Computed values

According to DFT-HSE06, the (110) VAu3 surface (P4/nmm) (thickness t = 4.4 Å) (remark: doubtful: it includes the strain energy of another functional's geometry) has a specific surface energy of 1.1 J/m².

At the vdW-DF-C09 level, the (100) surface of In3PAs2 (Imm2) (4.3 Å film) (remark: doubtful: it includes the strain energy of another functional's geometry) shows a specific surface energy of 0.6 J/m².